Simulation summary

crystal & symmetry & method & ⟨q_Bader⟩(Sr) [e] & ⟨q_Bader⟩(Sn) [e] & ⟨q_Bader⟩(F) [e] \\
\hline
SrSnF4 & P4/nmm, #129 & r²SCAN+rVV10 & 1.74 & 1.55 & -0.82 \\